[HSE06-D3(BJ)//r2SCAN+rVV10] bulk crystalline Ga₂O₃ (space group C2/m), etch reaction 1/2 Ga2O3(s) + 3 HCl(g) + 2 NMe3(g) → GaCl3(NMe3)2(g) + 1.5 H2O(g) (remark: only r2SCAN+rVV10 has a lab check's verdict): ΔE_overall per atom removed = -2.38 eV
[RPBE//r2SCAN+rVV10] MnCl₂(101̄4) slab, reaction Mn* + 2 Cl* + 2 HBr(g) → Mn vacancy + MnBr2(g) + 2 HCl(g) at a top Mn atom (originally bonded to 5 Cl), 1.58 nm² supercell (remark: r2SCAN+rVV10 missed its lab check on which materials etch): ΔE_overall per atom removed = 0.86 eV
[HSE06-D3(BJ)//r2SCAN+rVV10] HfF₄(1̄11) slab, reaction Hf* + 4 F* + Hhfac(g) → Hf vacancy + HfF3(hfac)(g) + HF(g) at a top Hf atom (originally bonded to 6 F), 1.78 nm² supercell (remark: r2SCAN+rVV10 missed its lab check on which materials etch): ΔE_overall per atom removed = 2.68 eV
[RPBE//r2SCAN+rVV10] bulk crystalline CuCl (space group F-43m), etch reaction CuCl(s) + 2 PMe3(g) → CuCl(PMe3)2(g) (remark: only r2SCAN+rVV10 has a lab check's verdict): ΔE_overall per atom removed = -1.18 eV
[RPBE//r2SCAN+rVV10] fluorinated m-HfO₂(1̄11) with 18.3 F/nm², reaction Hf* + 4 F* + NH3(g) → Hf vacancy + HfF3(NH2)(g) + HF(g) at a top Hf atom (originally bonded to 6 F; already out on the surface, 6.3 Å from its lattice site), for a reconstructed variant of the surface, lateral cell area 1.31 nm² (remark: r2SCAN+rVV10 missed its lab check on which materials etch; the surface has many rebuilt forms, and lower ones may exist; the surface is metastable, as it has a lower form): ΔE_overall per atom removed = 2.09 eV
[RPBE//r2SCAN+rVV10] HfF₄(1̄11) slab, reaction Hf* + 4 F* + 3 Hhfac(g) → Hf vacancy + HfF(hfac)3(g) + 3 HF(g) at a top Hf atom (originally bonded to 6 F), 1.78 nm² supercell (remark: r2SCAN+rVV10 missed its lab check on which materials etch): ΔE_overall per atom removed = 1.98 eV
[HSE06-D3(BJ)//r2SCAN+rVV10] bulk crystalline SnF₄ (space group I4/mmm), etch reaction SnF4(s) + 4 Htfac(g) → Sn(tfac)4(g) + 4 HF(g) (tfac = trifluoroacetylacetonate) (remark: only r2SCAN+rVV10 has a lab check's verdict): ΔE_overall per atom removed = 1.89 eV
[rev-vdW-DF2//r2SCAN+rVV10] α-AlF3(01-12) at its sixfold site, reaction Al* + 3 F* + 3 SiH4(g) → Al vacancy + AlH3(g) + 3 SiH3F(g) at a top Al atom (originally bonded to 6 F), 1.92 nm² cell (remark: r2SCAN+rVV10 missed its lab check on which materials etch): ΔE_overall per atom removed = 6.62 eV
[HSE06-D3(BJ)//r2SCAN+rVV10] bulk crystalline BaF₂ (space group Fm-3m), etch reaction BaF2(s) + CH3OH(g) → BaF(OCH3)(g) + HF(g) (remark: only r2SCAN+rVV10 has a lab check's verdict): ΔE_overall per atom removed = 4.74 eV
[RPBE//r2SCAN+rVV10] fluorinated rutile SnO₂ (110) facet with 9.3 × 10¹⁴ F atoms/cm², reaction Sn* + 4 F* + 4 C2H6(g) → Sn vacancy + Sn(C2H5)4(g) + 4 HF(g) at a top Sn atom (originally bonded to 5 O and 1 F), 1.29 nm² supercell (remark: r2SCAN+rVV10 missed its lab check on which materials etch; sensitive to the slab's thickness): ΔE_overall per atom removed = 6.23 eV
[HSE06-D3(BJ)//r2SCAN+rVV10] fluorine-terminated bixbyite-type Y₂O₃(111) with a F surface density of 3.1 nm⁻², reaction Y* + 3 F* + 2 Ga(NMe2)3(g) → Y vacancy + YF(NMe2)2(g) + 2 GaF(NMe2)2(g) at a top Y atom (originally bonded to 3 O and 3 F), 1.94 nm² supercell (remark: r2SCAN+rVV10 missed its lab check on which materials etch): ΔE_overall per atom removed = 9.90 eV
[rev-vdW-DF2//r2SCAN+rVV10] fivefold site of ScF₃(100), reaction Sc* + 3 F* + 3 Hacnac(g) → Sc vacancy + Sc(acnac)3(g) + 3 HF(g) (acnac = 4-iminopent-2-en-2-olate) at a top Sc atom (originally bonded to 5 F), 1.62 nm² supercell (remark: r2SCAN+rVV10 missed its lab check on which materials etch; includes a rearrangement of the surface; the vacancy's form may be peculiar to r2SCAN+rVV10): ΔE_overall per atom removed = 4.96 eV
[HSE06-D3(BJ)//r2SCAN+rVV10] FeCl₂(101̄4) slab, reaction Fe* + 2 Cl* + 2 CH4(g) → Fe vacancy + Fe(CH3)2(g) + 2 HCl(g) at a top Fe atom (originally bonded to 5 Cl), 1.50 nm² supercell (remark: r2SCAN+rVV10 missed its lab check on which materials etch; includes a rearrangement of the surface; the vacancy's form may be peculiar to r2SCAN+rVV10): ΔE_overall per atom removed = 7.74 eV
[RPBE//r2SCAN+rVV10] bulk InF3 (space group R-3c), etch reaction InF3(s) + CH3CN(g) → InF3(CH3CN)(g) (remark: only r2SCAN+rVV10 has a lab check's verdict): ΔE_overall per atom removed = 1.11 eV
[r2SCAN+rVV10] ZrF₄ in amorphous form, reaction Zr* + 4 F* + PMe3(g) → Zr vacancy + ZrF4(PMe3)(g) at a top Zr atom (originally bonded to 6 F), 1.39 nm² supercell (remark: not checked against measurements; one site of one small amorphous model): ΔE_overall per atom removed = 2.06 eV
[ωB97M-V//r2SCAN+rVV10] fivefold site of GaF₃(011̄2), reaction Ga* + 3 F* + 3 H(Me2amd)(g) → Ga vacancy + Ga(Me2amd)3(g) + 3 HF(g) (Me2amd = N,N'-dimethylacetamidinate) at a top Ga atom (originally bonded to 5 F), 2.01 nm² supercell (remark: r2SCAN+rVV10 missed its lab check on which materials etch): ΔE_overall per atom removed = 4.66 eV
[HSE06-D3(BJ)//r2SCAN+rVV10] bulk crystalline LaCl₃ (space group P63/m), etch reaction LaCl3(s) + 3 HBr(g) → LaBr3(g) + 3 HCl(g) (remark: only r2SCAN+rVV10 has a lab check's verdict): ΔE_overall per atom removed = 3.43 eV
[RPBE//r2SCAN+rVV10] bulk NiCl2 (space group R-3m), etch reaction NiCl2(s) + 2 Hacnac(g) → Ni(acnac)2(g) + 2 HCl(g) (acnac = 4-iminopent-2-en-2-olate) (remark: only r2SCAN+rVV10 has a lab check's verdict): ΔE_overall per atom removed = 0.31 eV
[r2SCAN+rVV10] bulk crystalline PbF₂ (space group Fm-3m), etch reaction PbF2(s) + 2 HCOOH(g) → Pb(HCOO)2(g) + 2 HF(g): ΔE_overall per atom removed = 2.10 eV
[rev-vdW-DF2//r2SCAN+rVV10] CdF₂(111) slab, reaction Cd* + 2 F* + 2 Zn(C2H5)2(g) → Cd vacancy + Cd(C2H5)2(g) + 2 ZnF(C2H5)(g) at a top Cd atom (originally bonded to 7 F), 1.50 nm² supercell (remark: r2SCAN+rVV10 missed its lab check on which materials etch): ΔE_overall per atom removed = 2.81 eV
[RPBE//r2SCAN+rVV10] HfOF₂ in amorphous form, reaction Hf* + 4 F* + 2 CO(g) → Hf vacancy + HfF4(CO)2(g) at a top Hf atom (originally bonded to 6 F), 1.39 nm² supercell (remark: not checked against measurements; one site of one small amorphous model): ΔE_overall per atom removed = 0.61 eV
[RPBE//r2SCAN+rVV10] fluorine-terminated bixbyite-type In₂O₃(111) with a F surface density of 3.4 nm⁻², reaction In* + 3 F* + 2 iPrOH(g) → In vacancy + InF(OiPr)2(g) + 2 HF(g) at a top In atom (originally bonded to 3 O and 3 F), 1.78 nm² supercell (remark: r2SCAN+rVV10 missed its lab check on which materials etch): ΔE_overall per atom removed = 4.55 eV
[r2SCAN+rVV10] bulk MgCl2 (space group R-3m), etch reaction MgCl2(s) + CNCH3(g) → MgCl2(CNCH3)(g): ΔE_overall per atom removed = 1.60 eV
[ωB97M-V//r2SCAN+rVV10] anatase TiO₂(101) fluorinated to 10.3 F per nm², reaction Ti* + 4 F* + HNMe2(g) → Ti vacancy + TiF3(NMe2)(g) + HF(g) at a top Ti atom (originally bonded to 4 O and 2 F), 1.16 nm² supercell (remark: r2SCAN+rVV10 missed its lab check on which materials etch): ΔE_overall per atom removed = 4.39 eV